Within OFR2, RhRuSnY [No. 216] is found to have an average DOS within approximately ±0.2 eV of the Fermi level of 0.154 states/eV per atom and a ⟨vF⟩ of 4.001 10⁵ m/s.
Within optB88-vdW, a (010) surface slab of Mo2Nb3W (~8 Å slab cut parallel to {100} of the tetragonal parent structure, with Re occupying the outermost Mo sites) is found to have an average DOS within approximately ±0.2 eV of the Fermi level of 1.067 states/eV per atom.
Within DFT-HSE06, Ga2HfTi2 (100) [No. 127] (7.2 Å slab) is found to have an average DOS within approximately ±0.2 eV of the Fermi level of 0.754 states/eV per atom.
Within DFT-r2SCAN, CoCu4Ni [No. 166] is found to have an average DOS within approximately ±0.2 eV of the Fermi level of 0.477 states/eV per atom, a spin polarization around the Fermi energy of -10.14 % and a highest spin magnetic moment among all atomic sites of 1.889 μB.
Within DFT-r2SCAN, a (001) surface slab of Pd4W (t ≈ 8 Å, outermost Pd atoms replaced with Ag) is found to have an average DOS within approximately ±0.2 eV of the Fermi level of 0.985 states/eV per atom.
Within DFT-PBEsol, the (110) surface of Au8Ga2Sb [C2/m] (3.7 Å film) is found to have an average DOS within approximately ±0.2 eV of the Fermi level of 0.331 states/eV per atom.
CuHf2Zn6 [No. 164] was studied in DFT-r2SCAN, where its average DOS within approximately ±0.2 eV of the Fermi level equals 0.572 states/eV per atom.
The (100) surface of Nb8Mn [I4/mmm] (9.7 Å film) was studied in optB88-vdW, where its average DOS within approximately ±0.2 eV of the Fermi level equals 1.119 states/eV per atom.
The (100) surface of Mg2YGa4 [C2/c] (8.1 Å film) was studied in GAM, where its average DOS within approximately ±0.2 eV of the Fermi level equals 0.680 states/eV per atom.
AlGa2Rh4Y (10-10) [No. 166] (6.2 Å slab) was studied in HSE12s, where its average DOS within approximately ±0.2 eV of the Fermi level equals 0.360 states/eV per atom.
Within DFT-HSE06, the (100) surface of YSc2Sb3 [I4/mmm] (6.3 Å film) (remark: doubtful) is found to have an average DOS within approximately ±0.2 eV of the Fermi level of 0.282 states/eV per atom.
Mo4TaTi (010) [No. 65] (4.8 Å slab) was studied in DFT-PBEsol (remark: doubtful), where its average DOS within approximately ±0.2 eV of the Fermi level equals 1.933 states/eV per atom.